Calculations on the (110) surface of CuAu5 (P4/mmm) (8.1 Å slab) with HSE06 yield a theoretical band gap of 0.0 eV.
Calculations on HgSn2S3 (I4/mmm) with LDA yield an average DOS within approximately ±0.2 eV of the Fermi level of 0.296 states/eV per atom.
Calculations on Ni5PdFe4 (Pmmm) with SevenNet-l3i5 (machine-learned potential) yield a Voigt–Reuss–Hill shear modulus of 65.04 GPa, an E_VRH of 177.4 GPa, a Hill-averaged Poisson ratio of 0.363, an isotropic aggregate V_P of 5.847 km/s, an aggregate shear-wave velocity V_S of 2.708 km/s and a Debye temperature from elastic constants of 400.4 K.
With HSE06, we obtain for the (101) surface of SnPd2La2 (P4/mbm) (12.2 Å slab) (remark: doubtful: it includes the strain energy of another functional's geometry) a surface formation energy of 1.1 J m⁻².